Calculated properties

[r2SCAN meta-GGA] Hf2ZrTiSe8, Cl substituting for Se (site 2 of 4) in a sheet, 1 in 16: work function Φ = 5.06 eV
[DFT (PBEsol)] Zr2Co2Sn [Cmmm], (100) surface, 3.9 Å film: work function Φ = 3.87 eV
[r2SCAN meta-GGA] Zr2Sn [I4/mcm], (101) surface plane, 4.4 Å thick film: work function Φ = 3.87 eV
[HSE06 hybrid DFT] TaNb2C3 [P4/nmm], (100) surface, 4.7 Å film: work function Φ = 4.02 eV